DFT results

[PBEsol + dilute-defect thermodynamics] rhombohedral Al5Mo [R-3c], point defect V_Al, site of multiplicity 12 and symmetry 3. (remark: the same calculation in r2SCAN missed its lab check on diffusion in compounds): effective formation energy at 300 °C in the stoichiometric crystal = 1.11 eV, effective formation energy at 300 °C with 0.2 at.% excess Al = 1.26 eV, effective formation energy at 300 °C with 0.2 at.% excess Mo = 0.74 eV